Simulation summary

Q: What does r2SCAN ΔSCF on r2SCAN+rVV10 geometries give for an In atom (bonded to 3 Cl, and to O of the surface) of intact adsorbed InCl3 on (0001) surface of α-quartz (SiO2) with 9.7 geminal silanol groups per nm² (at a coverage of 0.70/nm²) (remark: not checked against measurements)?
A: The E_B(In 3d5/2) − E_B(In 3d5/2 of In bonded to 3 Cl in gas-phase InCl3) is -1.62 eV, the In 3d5/2 binding-energy shift excluding final-state relaxation, relative to In coordinated to 3 Cl in gaseous InCl3 is -0.86 eV and the final-state effect on the In 3d5/2 core-electron binding energy shift from In bonded to 3 Cl in gaseous InCl3 is -0.76 eV.

Task: estimate the DFT-HSE06 result for a strontium–niobium defect pair (Sr_Hf–Nb_Hf) in baddeleyite-type hafnium oxide (charge 0, spin 1/2, about C1 symmetry, nucleus: Sr with 7 O at 2.33 to 2.47 Å, part of the defect, 2.37 Å from the atom with the most spin) (remark: this charge is never the stable one).
Answer: spin-up minus spin-down electron count in the atom's Voronoi cell 0.017 electrons, site-projected net spin of s character (PAW sphere) 0.007 electrons, p-orbital spin population in the atom's PAW sphere 0.010 electrons, d-projected spin magnetization within the atom's PAW sphere 0.009 electrons and f-orbital spin population in the atom's PAW sphere 0.002 electrons